With DFT-LDA, we obtain for orthorhombic ZnPtMg (Amm2) a density of electronic states g(E) within roughly 0.2 eV on either side of the Fermi level of 0.284 states/eV per atom.
Calculations on tetragonal IrLaSiP (P4/nmm) with LAK yield a density of electronic states g(E) within roughly 0.2 eV on either side of the Fermi level of 0.317 states/eV per atom.
Calculations on TiTaW4 (Cmmm) with TM yield a density of electronic states g(E) within roughly 0.2 eV on either side of the Fermi level of 0.702 states/eV per atom.
With DFT (PBEsol), we obtain for tetragonal Ni2LaP2 (I4/mmm) a density of electronic states g(E) within roughly 0.2 eV on either side of the Fermi level of 0.373 states/eV per atom.
With HSE12s, we obtain for tetragonal ZnZrMg (P4/nmm) (+3.6% biaxial strain in the (001) plane, other dimensions held) a density of electronic states g(E) within roughly 0.2 eV on either side of the Fermi level of 0.572 states/eV per atom, an E(ε) − E(0) of 21.62 meV per atom and a ⟨σ_∥⟩ (tension positive) of 4.072 GPa.
Calculations on tetragonal NiFeHf4 (P4/mmm) (on the lattice of Ti4FeNi) with r2SCAN meta-GGA yield a density of electronic states g(E) within roughly 0.2 eV on either side of the Fermi level of 0.734 states/eV per atom.
Calculations on 2H-VS2 (P63/mmc) with r2SCAN+D3(BJ) yield a density of electronic states g(E) within roughly 0.2 eV on either side of the Fermi level of 0.165 states/eV per atom, a degree of spin polarisation around E_F of -54.96 % and a maximum local spin moment of 0.951 Bohr magnetons.
Calculations on AuMnS2 (R-3m) (on the lattice of AuCoS2) with DFT (PBEsol) yield a density of electronic states g(E) within roughly 0.2 eV on either side of the Fermi level of 0.285 states/eV per atom, an average Fermi velocity of 2.111 10⁵ m/s, a degree of spin polarisation around E_F of -96.96 % and a maximum local spin moment of 1.901 Bohr magnetons.
Calculations on InGa2PSb2 (P3m1) (at 4 GPa) with r2SCAN+SOC yield a density of electronic states g(E) within roughly 0.2 eV on either side of the Fermi level of 0.065 states/eV per atom.
With TPSS, we obtain for SrMgZnAl2 (Imm2) a density of electronic states g(E) within roughly 0.2 eV on either side of the Fermi level of 0.393 states/eV per atom.
With DFT-LDA, we obtain for orthorhombic Mn2V3TaTi4 (Amm2) (+3% uniaxial strain along [100]) a density of electronic states g(E) within roughly 0.2 eV on either side of the Fermi level of 1.461 states/eV per atom.
Calculations on trigonal TiHfSe2Te2 (P-3m1) with rVV10 yield a density of electronic states g(E) within roughly 0.2 eV on either side of the Fermi level of 0.518 states/eV per atom, a shear modulus (VRH average) of 21.38 GPa, a Hill-averaged Young's modulus of 53.10 GPa, a stiffness matrix element C11 of 82.81 GPa, a stiffness matrix element C12 of 17.70 GPa and a stiffness matrix element C13 of 17.13 GPa.
With r2SCAN-L, we obtain for tetragonal Cu4Zn2Ca (I4/mmm) a density of electronic states g(E) within roughly 0.2 eV on either side of the Fermi level of 0.349 states/eV per atom.
Calculations on hexagonal InTi2C (P63/mmc) (-1.5% uniaxial strain along [0001]) with DFT-LDA yield a density of electronic states g(E) within roughly 0.2 eV on either side of the Fermi level of 0.305 states/eV per atom, an E(ε) − E(0) of 2.750 meV per atom and a σ (uniaxial, tension positive) of -3.935 GPa.
Calculations on ScAu4Sn (P6/mmm) with DFT (PBEsol) yield a density of electronic states g(E) within roughly 0.2 eV on either side of the Fermi level of 0.405 states/eV per atom, a shear modulus (VRH average) of 13.34 GPa, a Hill-averaged Young's modulus of 38.57 GPa, a stiffness matrix element C11 of 164.8 GPa, a stiffness matrix element C12 of 150.9 GPa and a stiffness matrix element C13 of 84.77 GPa.
Calculations on orthorhombic Zn2Y3 (Cmmm) with r2SCAN meta-GGA yield a density of electronic states g(E) within roughly 0.2 eV on either side of the Fermi level of 1.193 states/eV per atom, a polarization-averaged intraband plasma energy of 3.173 eV and a ρ_0λ averaged over transport directions of 16.20 10⁻¹⁶ Ω m².
With DFT-LDA, we obtain for Cu3MoAs2 (P-4m2) a density of electronic states g(E) within roughly 0.2 eV on either side of the Fermi level of 0.321 states/eV per atom.
With r2SCAN meta-GGA, we obtain for tetragonal Sn3CdSe4 (P4/mmm) (+1.5% shear strain between [100] and [001]) a density of electronic states g(E) within roughly 0.2 eV on either side of the Fermi level of 0.074 states/eV per atom, an E(ε) − E(0) of 0.328 meV per atom and a shear stress of 0.267 GPa.
With r2SCAN meta-GGA, we obtain for tetragonal GaCuMo4 (I422) a density of electronic states g(E) within roughly 0.2 eV on either side of the Fermi level of 0.599 states/eV per atom, a polarization-averaged intraband plasma energy of 2.523 eV, a Drude ħω_p (ab-plane component) of 2.297 eV, a ħω_p,c of 2.924 eV, a ρ_0λ averaged over transport directions of 26.63 10⁻¹⁶ Ω m² and a product of resistivity and electron mean free path in the ab plane of 30.76 10⁻¹⁶ Ω m².
With r2SCAN meta-GGA, we obtain for rhombohedral CrZr4 (R-3m) a density of electronic states g(E) within roughly 0.2 eV on either side of the Fermi level of 0.879 states/eV per atom.
With DFT (PBEsol), we obtain for monoclinic WTa2N3 (Cm) a density of electronic states g(E) within roughly 0.2 eV on either side of the Fermi level of 0.331 states/eV per atom, a shear modulus (VRH average) of 227.9 GPa, a Hill-averaged Young's modulus of 568.9 GPa, a polarization-averaged intraband plasma energy of 4.414 eV, a ρ_0λ averaged over transport directions of 12.70 10⁻¹⁶ Ω m² and a Poisson's ratio (Hill) of 0.248.
With optPBE-vdW, we obtain for cubic WV (Fd-3m) (on the lattice of TaW) a density of electronic states g(E) within roughly 0.2 eV on either side of the Fermi level of 1.200 states/eV per atom and an average Fermi velocity of 4.071 10⁵ m/s.
Calculations on FeIrRhGe (F-43m) with LDA (VWN) yield a density of electronic states g(E) within roughly 0.2 eV on either side of the Fermi level of 1.395 states/eV per atom, an average Fermi velocity of 1.784 10⁵ m/s, a degree of spin polarisation around E_F of -72.47 % and a maximum local spin moment of 2.819 Bohr magnetons.
Calculations on cubic ZnNiSc2 (Fm-3m) with r2SCAN meta-GGA yield a density of electronic states g(E) within roughly 0.2 eV on either side of the Fermi level of 0.629 states/eV per atom, an average Fermi velocity of 4.659 10⁵ m/s, a polarization-averaged intraband plasma energy of 4.716 eV and a ρ_0λ averaged over transport directions of 11.18 10⁻¹⁶ Ω m².
With LDA (VWN), we obtain for tetragonal Zn2TiGe (P4/mmm) (on the lattice of HfZn2Ge) a density of electronic states g(E) within roughly 0.2 eV on either side of the Fermi level of 0.427 states/eV per atom and an average Fermi velocity of 5.285 10⁵ m/s.
Calculations on In3AuSb4 (I-42m) with HSE06 hybrid DFT yield a density of electronic states g(E) within roughly 0.2 eV on either side of the Fermi level of 0.427 states/eV per atom.
Calculations on hexagonal LiTi6As2 (P-62m) with r2SCAN meta-GGA yield a density of electronic states g(E) within roughly 0.2 eV on either side of the Fermi level of 0.871 states/eV per atom.
With DFT-LDA, we obtain for Nb2MoRu4Rh (P4/mmm) a density of electronic states g(E) within roughly 0.2 eV on either side of the Fermi level of 1.060 states/eV per atom.
Calculations on Li2AgSn (F-43m) with r2SCAN+SOC yield a density of electronic states g(E) within roughly 0.2 eV on either side of the Fermi level of 0.260 states/eV per atom, an average Fermi velocity of 10.13 10⁵ m/s, a polarization-averaged intraband plasma energy of 6.460 eV and a ρ_0λ averaged over transport directions of 12.38 10⁻¹⁶ Ω m².
With optPBE-vdW, we obtain for tetragonal Rh2MgSi (P4/mmm) a density of electronic states g(E) within roughly 0.2 eV on either side of the Fermi level of 0.407 states/eV per atom and an average Fermi velocity of 4.326 10⁵ m/s.
Calculations on Mg2ZrRh4In (P4/mmm) with SCAN+rVV10 (remark: doubtful: the average over energy may be far from the value at the Fermi level itself, and can even change the other way) yield a density of electronic states g(E) within roughly 0.2 eV on either side of the Fermi level of 0.214 states/eV per atom.
Calculations on SrNiLiGa (R3m) with r2SCAN meta-GGA yield a density of electronic states g(E) within roughly 0.2 eV on either side of the Fermi level of 0.636 states/eV per atom and an average Fermi velocity of 4.156 10⁵ m/s.